Simulation summary

Si-I, substitutional Pb impurity, neutral defects at 1e20 cm⁻³
functional: r2SCAN + T-matrix and Boltzmann transport
remark: this method missed its lab check
300 K lattice thermal conductivity with phonon MFPs boundary-limited to 20 nm: 13.7 W m⁻¹ K⁻¹
300 K lattice thermal conductivity with phonon MFPs boundary-limited to 100 nm: 26.6 W m⁻¹ K⁻¹
300 K lattice thermal conductivity with phonon MFPs boundary-limited to 1000 nm: 38.3 W m⁻¹ K⁻¹

InGaZnO4 (amorphous, low density, 5.53 g/cm³), O atom (bonded to 1 In, 1 Ga and 2 Zn; 3.04 Å from the defect) at interstitial H (charge -1; as a hydroxyl; nearest metals Ga at 2.3 Å, Zn at 2.6 Å, In at 2.8 Å, In at 2.8 Å and Zn at 2.9 Å)
functional: HSE06 on r2SCAN geometries
remark: such values missed their lab check; a learned potential made the glass; it may ionize in a larger cell; metals trap two of the electrons, and in HSE06 such forms are almost never as stable as charge +1; includes a lasting rearrangement of the glass
¹⁷O NMR quadrupolar coupling parameter C_Q: -2.74 MHz

amorphous In-Ga-Zn oxide (In:Ga:Zn = 1:3:6), O atom (bonded to 1 Ga and 3 Zn at 1.89 to 2.17 Å), defect-free, quenched sample 3
functional: r2SCAN with semicore states
remark: such values missed their lab check; a learned potential made the glass; the sign means little, as η is near 1
¹⁷O NMR quadrupolar coupling parameter C_Q: -3.00 MHz

titanium cluster (n = 2) on a bare TaN(100) substrate in the distorted cubic phase, most stable of the structures adsorbed flat
functional: GGA-PBEsol
remark: a soft, vacancy-free slab, unlike the real crystal
minimum intra-cluster Ti-Ti bond length: 2.51 Å
d_min(N_surf): 1.91 Å
Q_Bader of the cluster: 1.14 e
ms of the cluster (Hirshfeld, net): 0.8 μB
adhesion energy from a single-point free-cluster reference at the supported geometry (positive if bound): 7.12 eV

antipolar o-ZrO2 (100) film (Pbca, freestanding, 6 cation layers thick), 10.1 × 5.3 × 5.1 Å cell setting, -3% equibiaxial strain, adsorbate-free
functional: r2SCAN+rVV10
remark: this method missed its lab check
expansion (+) or contraction (−) of the 1–2 cation layer spacing relative to bulk (numbering starts at the outermost layer, both faces averaged): 10.2 %
expansion (+) or contraction (−) of the 2–3 cation layer spacing relative to bulk (numbering starts at the outermost layer, both faces averaged): 0.0 %
expansion (+) or contraction (−) of the 3–4 cation layer spacing relative to bulk (numbering starts at the outermost layer, both faces averaged): 0.2 %

the gas-phase dissociative electron attachment e⁻ + SiCl3(NCO) → SiCl3⁻ + NCO
functional: B2GP-PLYP-D3(BJ)//ωB97X-D3(BJ)
remark: not checked against measurements
thermodynamic threshold (T = 0 K): 2.31 eV

bare (111) face of copper, HfCl4 adsorbed on a full inhibitor layer of 2,2,6,6-tetramethyl-3,5-heptanedione (enol) (bound by Hthd → C11H19O2* + ½ H2; 1.3 per nm²), supercell area of 1.48 nm²
functional: transition-state theory on rev-vdW-DF2//r2SCAN+rVV10
remark: not checked against measurements; the inhibitors move aside, over an unknown barrier; with estimated vibrations
Arrhenius activation energy Ea,des for desorption of the intact molecule, T = 250 °C: 0.37 eV
log10(k_des/s⁻¹) for molecular desorption at 150 °C: 12.0
log10(k_des/s⁻¹) for molecular desorption at 250 °C: 12.9

missing gallium atom with 2 added H near the interface of amorphous Al2O3 on amorphous InGa3Zn2O8, 2.2 angstroms inside the InGa3Zn2O8 (amorphous) from interface 1
functional: HSE
remark: one site in one model
total spin magnetic moment (q = +2): 1 μB
largest local magnetic moment by Hirshfeld analysis, on O, charge state +2: 0.58 μB